First-principles data

HISS+SOC predicts that PbCd3S4(0 1 0) surface (Cm, no. 8) (6.3 Å thick) has an electron affinity of 3.3 eV.
SCAN+rVV10 gives a nanosheet of silicon diselenide (SiSe2) (P-4m2, no. 115) (number of layers: 1) an electron affinity of 3.6 eV.
r2SCAN gives a film with its surfaces parallel to the (11-20) planes of KYbS2 (slab thickness of about 8 Å) (remark: 4f levels left out) an electron affinity of 2.0 eV.
r2SCAN+rVV10 gives CsLiPbSe2(1 1 0) surface (C2/m, no. 12) (8.6 Å thick) an electron affinity of 1.7 eV.
r2SCAN gives a nanosheet of ScSe2 an electron affinity of 4.4 eV.
r2SCAN gives the (11-20) surface of RbLaSe2 (R-3m) (13.2 Å film) an electron affinity of 2.0 eV.
r2SCAN gives the (1 0 1) surface of rubidium hexaiodopalladate (Rb2PdI6) (I4/m, no. 87) (19.0 Å thick) an electron affinity of 5.3 eV.
PBEsol+D3(BJ) gives BeCdSSe(11-20) surface (P3m1, no. 156) (13.3 Å thick) an electron affinity of 3.7 eV.
PBEsol predicts that corundum-type indium oxide(0001) surface (7.3 Å thick) has an electron affinity of 5.2 eV. In experiments on In2O3 (Ia-3), the electron affinity is 4.5 eV.
LDA gives a film with its surfaces parallel to the (10-10) planes of Na3Ba3As2Bi (film thickness ~7 Å, plane indexed on the ordered lattice, Ca replacing the outermost Ba atoms) an electron affinity of 3.1 eV.
r2SCAN predicts that InAl4P5(1 0 0) surface (I-4, no. 82) (17.5 Å thick) has an electron affinity of 4.2 eV.
SCAN predicts that a nanosheet of HBiSe2O6 (Cc, no. 9) (number of layers: 3) (remark: doubtful) has an electron affinity of 2.4 eV.